| Compound | Symmetry | Case | Method | Result |
|---|---|---|---|---|
| BaSrHfZrO<sub>6</sub> | Pmmm, no. 47 | - | HSE06 | theoretical band gap 4.98 eV |
| Ni<sub>2</sub>Cu intermetallic | P-3m1, no. 164 | (11-20) surface plane, 5.0 Å film | PBE | surface energy 2.06 J/m² |
| HfGeSi<sub>2</sub>O<sub>8</sub> | C2, no. 5 | neutral silicon vacancy (site 1 of 2), 24-atom cell | BLYP | net spin moment of the cell 4 μB; largest spin moment on one atom 0.693 μB |
| indium gallium aluminum phosphide In<sub>5</sub>GaAl<sub>2</sub>P<sub>8</sub> | Amm2, no. 38 | - | PBE | formation energy -0.34 eV per atom |